Computed values

Formula; Space group; System; Functional; Remark; d_Mo–P (4 nearest P) [Å]; Mo–P stretching force constant for the 4 nearest P neighbors [eV/Å²]
zinc-blende GaP; F-43m; Mo on Ga's site, charge -1; DFT-HSE06; from a small supercell, whose images affect the defect strongly; 2.34; 10.2
cubic aluminum phosphide; -; substitutional molybdenum impurity at the aluminum site, q = +1, 2 unpaired spins; DFT-PBEsol; -; 2.35; 9.6